First-principles data

monoclinic Ru2Ge3 [C2/c, no. 15] / HSE / calculated band gap: 0.9 eV; vs expt.: Ru2Ge3 (tetragonal high-temperature phase, P-4c2): band gap 0.34 eV (high-temperature phase, gap derived from resistivity, resistivity vs temperature)